DFT results

* TmNiSb(100) [F-43m] deposited on AgLaOS(001) [P4/nmm]: r²SCAN+rVV10 work of separation (WoS) 1.78 J m⁻², smallest cross-interface atomic separation 2.22 Å, potential step due to the interface dipole -0.09 eV
* VRh/β-Ga2O3(-201) stack: r²SCAN interfacial energy 0.68 J m⁻²